Calculated properties

magnesium tin nitride (MgSnN2) (space group No. 122), Sn antisite on the Mg site by hybrid DFT (HSE06) (remark: further charges may be stable) → (+/2+) charge transition level above the VBM 2.07 eV, (+/2+) charge transition level below the CBM 0.11 eV, (0/+) charge transition level above the VBM 2.15 eV, (0/+) charge transition level below the CBM 0.03 eV
ScInSe2 (space group No. 160), H interstitial, at the chemical potential limit most favorable to the defect by r²SCAN+rVV10 with HSE06 band edges → defect formation energy of the 0 charge state for EF at the valence band edge 0.98 eV, defect formation energy of the -1 charge state for EF at the valence band edge 0.98 eV
beta-magnesium molybdate (space group No. 12), O interstitial by r²SCAN with HSE06 band edges (remark: further charges may be stable) → ZPL energy for hole capture by the -2 charge state 3.00 eV, reorganization energy for hole capture by the q = -2 defect 1.39 eV, mean phonon energy ħω for hole capture at q = -2 32 meV, lower-bound Huang-Rhys factor for capture of a hole by the defect with charge -2 43.5, classical energy barrier for hole capture by multiphonon emission at charge -2 0.47 eV, vertical emission energy for radiative hole capture by the -2 state 1.61 eV
monoclinic hafnium oxide (space group No. 14), pair made of Ba replacing Hf and F replacing O by hybrid DFT (HSE06) → (3-/-) charge transition level above the VBM 5.60 eV, (3-/-) charge transition level below the CBM 0.08 eV
C4H14MnN8O6 (space group No. 2), (111) facet, terminated by H (out of CH3N), with O, half a plane of H, half a plane of H, half a plane of H, O, N, CH2N (out of CH3N) and CH beneath by r²SCAN+rVV10 → outward relaxation of surface H atoms relative to the slab center -0.43 angstrom
ZnTeSe (Se fraction 0.511) (space group No. 216), random substitutional alloy by r²SCAN+rVV10 → atomic volume 25 Å^3/atom
paracelsian-type SrGa2Si2O8, F replacing O, 4e site (0.27, 0.64, 0.01) by r²SCAN with HSE06 band edges → (-/+) charge transition level above the VBM 4.42 eV, (-/+) charge transition level below the CBM 1.55 eV
Tl3TeCl7 (space group No. 8) by r²SCAN+rVV10 → energy above the hull (EAH) 65 meV/atom, cohesive energy per atom 2.71 eV per atom, ρ_calc 4.65 g/cc, E_form (SOC) -0.948 eV per atom
Ba3LaIrO6 (space group No. 167), (01-12) facet, terminated by half a plane of BaLa, with O beneath, from the bulk band edges by DFT (r2SCAN) (remark: The ionisation energy lies outside the usual range, so it may be wrong) → electron affinity -0.7 eV
BaCaZnP2 (space group No. 36), vacant Zn site by r²SCAN+rVV10 with HSE06 band edges (remark: further charges may be stable) → FWHM at 300 K of the luminescence from electron capture by a centre of charge +4 0.30 eV
rosiaite-type manganese antimonate, (0001) facet, terminated by half a plane of Mn, with 3 O beneath, from the bulk band edges by r²SCAN+U → valence band maximum below the vacuum level 6.6 eV
TeSe5 (space group C2), N on Se's site, site 4c at 0.11 0.61 0.34 by r²SCAN+rVV10 with HSE06 band edges → ZPL of the conduction-band-to-defect transition (initial charge state 0) 0.93 eV, reorganisation energy λ for electron capture by a centre of charge 0 0.36 eV, average phonon energy ⟨ħω⟩ for electron trapping at a defect of charge 0 33 meV, Huang–Rhys factor S (lower bound, electron capture, q = 0) 11.0, classical barrier for nonradiative electron capture in the 0 charge state 0.22 eV, luminescence band maximum for radiative capture of an electron by the defect with charge 0 0.57 eV
FeCoGe4 (space group No. 65), (110) facet, Ge-terminated, with Co beneath by DFT (r2SCAN) → workfunction 4.3 eV
GdInI6 (space group No. 5) by r²SCAN+rVV10 → first-neighbor distance r(In–I) 2.93 angstrom, first-neighbor distance r(Gd–I) 3.05 angstrom
V0.238Ti0.762Te2 (space group No. 164), random substitutional alloy by r²SCAN+rVV10 → average vanadium–tellurium nearest-neighbour (NN) separation 2.75 angstrom, average titanium–tellurium nearest-neighbour (NN) separation 2.76 angstrom
strontium thioaluminate (SrAl2S4) (space group No. 70), Sr interstitial, at the chemical potential limit most favorable to the defect by r²SCAN with HSE06 band edges (remark: further charges may be stable) → defect formation enthalpy with the Fermi energy at midgap 1.41 eV
Cu2Ga2Te3S (space group C2), (20-1) surface, ending in Cu over S and, on the other side, ending in Te over Ga by r²SCAN+rVV10 → surface energy γ̄ (mean of top and bottom surfaces) 0.57 J/m^2, tensile surface stress averaged over both faces and all in-plane directions -0.2 N/m
stannite-type CuZn2InSe4, (101) facet, terminated by half a plane of Cu, with Se beneath by DFT (r2SCAN) → surface energy per unit area 0.5 J/m^2
ScMnAl (space group No. 74), neutral vacant Sc site, μ_Sc at the Sc-rich limit by DFT (r2SCAN) → formation energy of the unrelaxed defect 3.17 eV, ΔM_tot 0.0 μB
BaHf2O5 (space group C2/m), Mn on Hf's site, site 4i at 0.46 0 0.29 by hybrid DFT (HSE06) (remark: further charges may be stable) → (2-/-) charge transition level above the VBM 2.90 eV, (2-/-) charge transition level below the CBM 2.21 eV
LaZn2InAl (space group No. 119), (112) facet, Zn-terminated, with LaInAl beneath by DFT (r2SCAN) → workfunction 3.7 eV
LaAlO3 (space group R-3c), Cr migration by the interstitial mechanism, rhombohedral, charge +2, unpaired electrons: 4 by hybrid DFT (HSE06) → energy barrier for three-dimensional migration 1.89 eV
Er3CuSnS7 (space group No. 173), (11-20) facet, terminated by half a plane of Cu2Sn2S2, with ErS2 beneath, from the bulk band edges by hybrid DFT (HSE06) (remark: 4f levels left out) → valence band maximum below the vacuum level 6.5 eV
ordered ZnTe0.5Se0.5 (space group No. 115), Tb replacing Zn, at the chemical potential limit most favorable to the defect by r²SCAN+rVV10 with HSE06 band edges (remark: further charges may be stable) → defect formation energy of the +1 charge state for EF at the valence band edge 0.54 eV, defect formation energy of the -1 charge state for EF at the valence band edge 4.42 eV, defect formation energy of the -2 charge state for EF at the valence band edge 7.16 eV